We ran HISS on Ag2GeSiSr (I4mm) and found that its DOS within ~0.2 eV of E$_{F}$ is 0.246 states/eV per atom.
We ran TM on a sheet of ZrVSe4 (P2/m) (2 layers) and found that its DOS within ~0.2 eV of E$_{F}$ is 0.378 states/eV per atom, its spin polarization near E$_{F}$ is 74.08 % and its maximum spin magnetic moment on a single atom is 1.300 μB.
We ran vdW-DF-cx on a (11$\bar{2}$0)-oriented rhombohedral AlGaIrCa surface (R3m) (8.5 Å thick film) and found that its DOS within ~0.2 eV of E$_{F}$ is 0.711 states/eV per atom.
We ran v2-sregTM on an isolated sheet of rhombohedral VZr$_{3}$S$_{8}$ (R$\bar{3}$m) (2-layer slab) and found that its DOS within ~0.2 eV of E$_{F}$ is 0.297 states/eV per atom, its spin polarization near E$_{F}$ is 99.41 % and its maximum spin magnetic moment on a single atom is 1.062 μB.
When the (11-20) surface of Ta2CN (P-6m2) (8.9 Å film) is calculated with LDA, the DOS within ~0.2 eV of E$_{F}$ is 0.508 states/eV per atom.
We ran PBEsol on a (100)-oriented tetragonal In$_{3}$Sc$_{2}$ surface (P4/m) (3.5 Å thick film) (remark: doubtful) and found that its DOS within ~0.2 eV of E$_{F}$ is 1.135 states/eV per atom.
When a (001)-oriented orthorhombic Ag$_{2}$ClF$_{2}$ surface (Fddd) (7.1 Å thick film) is calculated with HSE06, the DOS within ~0.2 eV of E$_{F}$ is 0.292 states/eV per atom.
When a (0001) thin film of Bi$_{2}$Ti$_{6}$N (thickness t ≈ 14 Å (ordered-cell indices), Sb substitution at the outermost Bi sites) is calculated with BEEF-vdW (remark: doubtful: the cells may be in different spin or electronic states, so their differences needn't come from the stated change), the DOS within ~0.2 eV of E$_{F}$ is 1.212 states/eV per atom.
When the (110) surface of Ti4FeZn (P4/mmm) (4.2 Å film) is calculated with PBEsol, the DOS within ~0.2 eV of E$_{F}$ is 1.163 states/eV per atom, the spin polarization near E$_{F}$ is -0.08 % and the maximum spin magnetic moment on a single atom is 0.557 μB.
When a (001)-oriented orthorhombic MnMo$_{5}$Nb$_{6}$ surface (Immm) (20.2 Å thick film) is calculated with vdW-DF3-opt1, the DOS within ~0.2 eV of E$_{F}$ is 0.756 states/eV per atom.
When a (110) thin film of InPd$_{8}$ (thickness ≈ 12 Å, indexed as {100} in the underlying cubic cell) is calculated with r²SCAN, the DOS within ~0.2 eV of E$_{F}$ is 1.164 states/eV per atom.
When an isolated sheet of tetragonal CoMnTe$_{2}$ (P$\bar{4}$m2) (3-layer slab) is calculated with r2SCAN+rVV10, the DOS within ~0.2 eV of E$_{F}$ is 0.557 states/eV per atom, the spin polarization near E$_{F}$ is 7.61 % and the maximum spin magnetic moment on a single atom is 3.671 μB.
When a (100)-oriented tetragonal RhNbBaAs$_{2}$ surface (I$\bar{4}$m2) (10.2 Å thick film) is calculated with WC, the DOS within ~0.2 eV of E$_{F}$ is 0.589 states/eV per atom.
We ran TM on a (110)-oriented tetragonal Zn$_{4}$Ni$_{5}$Ir surface (P4/mmm) (7.4 Å thick film) and found that its DOS within ~0.2 eV of E$_{F}$ is 0.725 states/eV per atom.
When a (100)-oriented tetragonal Zn$_{2}$BaSi$_{2}$ surface (I4/mmm) (4.4 Å thick film) is calculated with HISS+SOC, the DOS within ~0.2 eV of E$_{F}$ is 0.210 states/eV per atom.
We ran HSE06 on a (110)-oriented tetragonal ZnAgYLa surface (P4mm) (10.2 Å thick film) and found that its DOS within ~0.2 eV of E$_{F}$ is 0.741 states/eV per atom.
When the (100) surface of CaAl4 (I4/mmm) (10.7 Å film) is calculated with PBEsol+D4, the DOS within ~0.2 eV of E$_{F}$ is 0.323 states/eV per atom.
When a (001) thin film of NiCoFe (thickness t ≈ 11 Å (ordered-cell indices), Mn substitution at the outermost Fe sites) is calculated with HISS (remark: doubtful: the cells may be in different spin or electronic states, so their differences needn't come from the stated change), the DOS within ~0.2 eV of E$_{F}$ is 0.199 states/eV per atom and the spin polarization near E$_{F}$ is -7.73 %.
We ran PBEsol on a (11$\bar{2}$0) thin film of Zr$_{4}$GeC$_{2}$As (about 8 Å thick, with scandium in place of the outermost zirconium) and found that its DOS within ~0.2 eV of E$_{F}$ is 0.441 states/eV per atom.
When a (10$\bar{1}$0)-oriented hexagonal ZnCuY surface (P$\bar{6}$2m) (12.2 Å thick film) is calculated with r²SCAN (remark: doubtful), the DOS within ~0.2 eV of E$_{F}$ is 0.869 states/eV per atom.
When a (100)-oriented tetragonal Ga$_{2}$HfY$_{2}$ surface (P4/mbm) (7.3 Å thick film) is calculated with PBEsol, the DOS within ~0.2 eV of E$_{F}$ is 1.183 states/eV per atom.
When In2AsSb (P4/nmm) is calculated with TASK (remark: doubtful), the DOS within ~0.2 eV of E$_{F}$ is 0.280 states/eV per atom.
When a (101)-oriented tetragonal Au$_{4}$Nb surface (I4/mmm) (5.7 Å thick film) is calculated with HSE06, the DOS within ~0.2 eV of E$_{F}$ is 0.375 states/eV per atom.
When Hf2PtSi2 (P4/mbm) is calculated with r²SCAN, the DOS within ~0.2 eV of E$_{F}$ is 0.384 states/eV per atom.